Calculated properties

monoclinic InGaAsP in Cc / PET-OMAD-S (machine-learned potential) / formation energy per atom -0.27 eV/atom
monoclinic TiGeSi in C2/c / r2SCAN / formation energy per atom -0.44 eV/atom